Computed values

WS2 (R3m) by rSCAN (remark: doubtful: it includes the strain energy of another functional's geometry) => energy relative to the trigonal prismatic (2H) structure 2.03 meV/atom
tantalum(IV) sulfide (R3̄m, rhombohedral) by LDA (VWN) (remark: doubtful: it includes the strain energy of another functional's geometry) => energy relative to the trigonal prismatic (2H) structure 34.76 meV/atom